Calculated properties

## alpha-quartz silica, pair made of C substituting for Si and an interstitial K atom, charge 0, spin 1/2, about C1 symmetry, nucleus: O with 1 C at 1.31 Å and 1 Si at 1.62 Å, 1.31 Å from the atom with the most spin
DFT-HSE06 results
smallest-magnitude principal value of the ¹⁷O hyperfine tensor: -58.0 MHz
oxygen-17 hyperfine interaction tensor eigenvalue with the middle absolute value: -58.8 MHz
¹⁷O principal hyperfine coupling constant (largest in magnitude): -105 MHz
core-polarization contribution to the ¹⁷O isotropic hyperfine coupling constant: 9.88 MHz

## alpha-alumina, pair made of C substituting for O and Zn substituting for Al, charge +2, spin 1/2, about C1 symmetry, nucleus: O with 3 Al at 1.79 to 1.91 Å, 2.59 Å from the atom with the most spin
DFT-HSE06 results
smallest-magnitude principal value of the ¹⁷O hyperfine tensor: -10.9 MHz
oxygen-17 hyperfine interaction tensor eigenvalue with the middle absolute value: -11.4 MHz
¹⁷O principal hyperfine coupling constant (largest in magnitude): -32.8 MHz
core-polarization contribution to the ¹⁷O isotropic hyperfine coupling constant: 5.58 MHz

## HfO2 [Pca21], Si on Hf's site next to interstitial O, charge +1, spin 1/2, about C1 symmetry, nucleus: O with 1 O at 1.31 Å and 2 Hf at 2.25 to 2.26 Å, 1.31 Å from the atom with the most spin
DFT-HSE06 results
remark: the electron may be partly the host's own
smallest-magnitude principal value of the ¹⁷O hyperfine tensor: 26.8 MHz
oxygen-17 hyperfine interaction tensor eigenvalue with the middle absolute value: 31.0 MHz
¹⁷O principal hyperfine coupling constant (largest in magnitude): -134 MHz
core-polarization contribution to the ¹⁷O isotropic hyperfine coupling constant: 42.7 MHz

## monoclinic zirconia [P2_1/c, no. 14], pair made of Ti substituting for Zr and a vacancy on the O sublattice, charge 0, spin 1, on the O site with 3 Zr at a mean 2.09 Å, about C1 symmetry, nucleus: O with 3 Zr at 2.06 to 2.12 Å, 3.67 Å from the atom with the most spin
DFT-HSE06 results
smallest-magnitude principal value of the ¹⁷O hyperfine tensor: -1.86 MHz
oxygen-17 hyperfine interaction tensor eigenvalue with the middle absolute value: -1.90 MHz
¹⁷O principal hyperfine coupling constant (largest in magnitude): -5.53 MHz
core-polarization contribution to the ¹⁷O isotropic hyperfine coupling constant: 0.79 MHz

## HZO (HfZrO4) [Pc, no. 7], pair made of Si substituting for Hf and a vacancy on the O sublattice, polar orthorhombic phase, Hf and Zr in alternate (001) planes, charge +1, spin 1/2, on the O site with 2 Hf and 2 Zr at a mean 2.19 Å, about C1 symmetry, nucleus: O with 2 Zr at 2.05 to 2.10 Å and 1 Hf at 2.14 Å, 5.09 Å from the atom with the most spin
DFT-HSE06 results
remark: this charge is never the stable one
smallest-magnitude principal value of the ¹⁷O hyperfine tensor: -6.71 MHz
oxygen-17 hyperfine interaction tensor eigenvalue with the middle absolute value: -6.77 MHz
¹⁷O principal hyperfine coupling constant (largest in magnitude): -12.7 MHz
core-polarization contribution to the ¹⁷O isotropic hyperfine coupling constant: 1.32 MHz

## wurtzite zinc oxide, pair made of Na substituting for Zn and a vacancy on the O sublattice, charge 0, spin 1/2, about Cs symmetry, nucleus: O with 4 Zn at 1.94 to 2.00 Å, 1.94 Å from the atom with the most spin, mean of 2 alike
DFT-HSE06 results
remark: this charge is never the stable one
smallest-magnitude principal value of the ¹⁷O hyperfine tensor: -14.2 MHz
oxygen-17 hyperfine interaction tensor eigenvalue with the middle absolute value: -14.4 MHz
¹⁷O principal hyperfine coupling constant (largest in magnitude): -24.7 MHz
core-polarization contribution to the ¹⁷O isotropic hyperfine coupling constant: 2.55 MHz

## MgO [Fm-3m], Na on Mg's site next to Ti on Mg's site, charge -1, spin 1, about C2v symmetry, nucleus: O with 6 Mg at 2.10 to 2.11 Å, 4.69 Å from the atom with the most spin, mean of 4 alike
DFT-HSE06 results
smallest-magnitude principal value of the ¹⁷O hyperfine tensor: -0.25 MHz
oxygen-17 hyperfine interaction tensor eigenvalue with the middle absolute value: -0.25 MHz
¹⁷O principal hyperfine coupling constant (largest in magnitude): -0.63 MHz
core-polarization contribution to the ¹⁷O isotropic hyperfine coupling constant: 0.02 MHz

## β-Ga2O3 [C2/m], Be on Ga's site next to S on O's site, charge 0, spin 1/2, on the Ga site with 4 O at a mean 1.84 Å and the O site with 3 Ga at a mean 1.91 Å, about Cs symmetry, nucleus: O with 3 Ga at 1.84 to 1.93 Å, 3.07 Å from the atom with the most spin, mean of 2 alike
DFT-HSE06 results
remark: this charge is never the stable one
smallest-magnitude principal value of the ¹⁷O hyperfine tensor: -3.19 MHz
oxygen-17 hyperfine interaction tensor eigenvalue with the middle absolute value: -3.26 MHz
¹⁷O principal hyperfine coupling constant (largest in magnitude): -12.5 MHz
core-polarization contribution to the ¹⁷O isotropic hyperfine coupling constant: 2.27 MHz

## zirconium silicate (ZrSiO4) [I4_1/amd, no. 141], pair made of Al substituting for Si and F substituting for O, charge -1, spin 1/2, about Cs symmetry, nucleus: O with 1 Si at 1.61 Å and 2 Zr at 2.16 to 2.19 Å, 2.16 Å from the atom with the most spin
DFT-HSE06 results
smallest-magnitude principal value of the ¹⁷O hyperfine tensor: 2.37 MHz
oxygen-17 hyperfine interaction tensor eigenvalue with the middle absolute value: 8.75 MHz
¹⁷O principal hyperfine coupling constant (largest in magnitude): 9.18 MHz
core-polarization contribution to the ¹⁷O isotropic hyperfine coupling constant: 0.83 MHz

## cubic Y2O3 [Ia-3], Ca on Y's site next to Hf on Y's site, charge -1, spin 1/2, on the Y site with 6 O at a mean 2.28 Å and the Y site with 6 O at a mean 2.28 Å, about C1 symmetry, nucleus: O with 4 Y at 2.22 to 2.28 Å, 4.15 Å from the atom with the most spin
DFT-HSE06 results
smallest-magnitude principal value of the ¹⁷O hyperfine tensor: -12.4 MHz
oxygen-17 hyperfine interaction tensor eigenvalue with the middle absolute value: -12.9 MHz
¹⁷O principal hyperfine coupling constant (largest in magnitude): -23.2 MHz
core-polarization contribution to the ¹⁷O isotropic hyperfine coupling constant: 2.17 MHz

## anatase titanium dioxide [I4_1/amd, no. 141], pair made of N substituting for O and N substituting for O, charge -1, spin 1/2, about C1 symmetry, nucleus: O with 3 Ti at 1.92 to 2.00 Å, 2.75 Å from the atom with the most spin
DFT-HSE06 results
remark: this charge is never the stable one
smallest-magnitude principal value of the ¹⁷O hyperfine tensor: -3.34 MHz
oxygen-17 hyperfine interaction tensor eigenvalue with the middle absolute value: -3.55 MHz
¹⁷O principal hyperfine coupling constant (largest in magnitude): -20.8 MHz
core-polarization contribution to the ¹⁷O isotropic hyperfine coupling constant: 4.83 MHz

## rutile GeO2 [P42/mnm], Al on Ge's site next to Ga on Ge's site, charge -1, spin 1/2, about Cs symmetry, nucleus: O with 1 Ge at 1.95 Å, 1 Al at 1.98 Å and 1 Ga at 2.05 Å, with the most spin
DFT-HSE06 results
smallest-magnitude principal value of the ¹⁷O hyperfine tensor: 70.2 MHz
oxygen-17 hyperfine interaction tensor eigenvalue with the middle absolute value: 72.5 MHz
¹⁷O principal hyperfine coupling constant (largest in magnitude): -305 MHz
core-polarization contribution to the ¹⁷O isotropic hyperfine coupling constant: 107 MHz

## antiferrodistortive strontium titanate, Mn substituting for Ti, charge 0, spin 3/2, about C1 symmetry, nucleus: O with 1 Ti at 1.91 Å, 1 Mn at 1.96 Å and 3 Sr at 2.68 to 2.77 Å, 1.96 Å from the atom with the most spin
DFT-HSE06 results
remark: some of the distortion may be the host's own; its structure isn't quite that of the measured centre
smallest-magnitude principal value of the ¹⁷O hyperfine tensor: -0.99 MHz
oxygen-17 hyperfine interaction tensor eigenvalue with the middle absolute value: -1.11 MHz
¹⁷O principal hyperfine coupling constant (largest in magnitude): 4.37 MHz
core-polarization contribution to the ¹⁷O isotropic hyperfine coupling constant: -0.17 MHz

## HfSiO4 [I41/amd], La on Hf's site next to P on Si's site, charge -1, spin 1/2, about C1 symmetry, nucleus: O with 1 Si at 1.63 Å and 2 Hf at 2.11 to 2.26 Å, 3.21 Å from the atom with the most spin
DFT-HSE06 results
remark: this charge is never the stable one
smallest-magnitude principal value of the ¹⁷O hyperfine tensor: -10.6 MHz
oxygen-17 hyperfine interaction tensor eigenvalue with the middle absolute value: -10.8 MHz
¹⁷O principal hyperfine coupling constant (largest in magnitude): -17.0 MHz
core-polarization contribution to the ¹⁷O isotropic hyperfine coupling constant: 1.27 MHz